formula & symmetry & method & result & experiment \\
\hline
B$_2$O$_3$ (boron oxide) & R-3c & GW (G0W0@r2SCAN) & calculated energy band gap 8.67 eV & B2O3 (α, hexagonal, P3121): band gap = 9.0 eV \\
BiAl3Te3 & Cm, #8 & r2SCAN+rVV10 & volumetric mass density 5.08 g/cm³; energy relative to the most stable decomposition products 12 meV/atom; cohesive energy (E$_{coh}$) 3.41 eV/atom & - \\
In$_2$Ge & P6$_3$/mmc & r²SCAN & volume 25.3 Å^3/atom & - \\
ZrGe$_2$N$_4$ & R-3 & r²SCAN & E$_f$ -0.61 eV/atom & - \\